crystal; space group; theory; result
Pt9Zn2Ga; P4/mmm; r2SCAN meta-GGA; "dNN(Pt–Zn) 2.75 Å; dNN(Pt–Ga) 2.76 Å; NN Pt–Pt separation 2.76 Å"
CaRh2Al2; P4/mbm; r2SCAN meta-GGA; "dNN(Rh–Al) 2.60 Å; dNN(Ca–Rh) 2.82 Å"
ZrRu2Si2; I4/mmm; r2SCAN meta-GGA; "dNN(Ru–Si) 2.34 Å; dNN(Zr–Ru) 3.10 Å"
K6HBr5; C2/m; r²SCAN+rVV10; "dNN(K–H) 3.05 Å; dNN(K–Br) 3.21 Å"
LaY5Te6; C2/m; r²SCAN+rVV10; "dNN(Y–Te) 3.02 Å; dNN(La–Te) 3.17 Å"
Sn4GeTe5; I4; r²SCAN+rVV10; "dNN(Ge–Te) 2.78 Å; dNN(Sn–Te) 3.02 Å"
CaFe2SiP; I4mm; r2SCAN meta-GGA; "dNN(Fe–Si) 2.37 Å; dNN(Si–P) 2.37 Å; dNN(Ca–P) 2.96 Å"
LaFe2Br8; Cm; r²SCAN+U+rVV10; "dNN(Fe–Br) 2.29 Å; dNN(La–Br) 2.87 Å"
KZnPd2F8; P-1; r2SCAN meta-GGA; "dNN(Pd–F) 1.92 Å; dNN(Zn–F) 2.02 Å; dNN(K–F) 2.58 Å"
Sr2Zn5Sn; Cmcm; r2SCAN meta-GGA; "NN Zn–Zn separation 2.57 Å; dNN(Zn–Sn) 2.74 Å; dNN(Sr–Zn) 3.23 Å"
BiHfSe; C2/m; r²SCAN+rVV10; "dNN(Hf–Se) 2.64 Å; dNN(Bi–Hf) 3.10 Å"
LaY2ScS4; P2/m; r2SCAN meta-GGA; "dNN(Y–S) 2.71 Å; dNN(Sc–S) 2.72 Å; dNN(La–S) 2.85 Å"